Computed values

Crystal & System & Method & Remark & Shortest bond length B-F [Å] & Longest bond length B-F [Å] & Bond length B-O (to the surface) [Å] & Height above the adsorbate-free surface's top heavy atom [Å] \\
\hline
dried amorphous SiO2, with strained, exposed Si and 1.4 free OH per nm² & B atom (bonded to 3 F, and to O of the surface) of intact adsorbed BF3, coverage 0.69 per nm² & r2SCAN+rVV10 & one small patch, and a learned potential made the glass; the surface is metastable, as it has a lower form; at best metastable, as a reacted form is lower & 1.37 & 1.38 & 1.58 & -0.1 \\